r2SCAN ΔSCF gives fluorine at an interstitial site complexed with selenium at a substitutional site in diamond cubic silicon (charge +1, atom: Se with 6 Si at 2.40 to 3.04 Å and 1 F at 2.49 Å, part of the defect) (remark: such values missed their lab check, which had only other elements; one k-point can split like atoms by about 0.3 eV; less sure, as charge may have moved towards the hole) a Se 3d core-level shift with respect to Se_Si in the 0 charge state of 0.08 eV and a final-state relaxation contribution to the Se 3d BE shift (reference: Se on the Si sublattice at charge 0) of 0.16 eV.

r2SCAN ΔSCF gives oxygen replacing selenium complexed with oxygen replacing selenium in 2H-tungsten diselenide (2H polytype, at the measured lattice, charge 0, atom: Se with 3 W at 2.52 to 2.55 Å and 1 O at 3.23 Å, 3.2 Å from the defect) (remark: such values missed their lab check, which had only other elements) a Se 3d core-level shift (CLS) referenced to the ideal bulk crystal of 0.05 eV, an initial-state Se 3d binding-energy shift with respect to the pristine crystal of 0.04 eV and a core-hole screening component of the selenium 3d XPS chemical shift vs. the defect-free crystal of 0.01 eV.